Compound	Space group	Method	Remark	ω_max(Γ) of the simulation cell [cm-1]
rhombohedral LaCeNi2O6	R32, #155	r²SCAN	doubtful: the cells may be in different spin or electronic states, so their differences needn't come from the stated change	574.7
NaHCl2	Pnnm	GGA-PBEsol	-	1144